hexagonal DyNiP (P6₃/mmc), (10-10) facet, terminated by half a layer of Dy, with NiP beneath by DFT-r2SCAN -> outer atoms move out from slab middle (Dy) -0.29 Å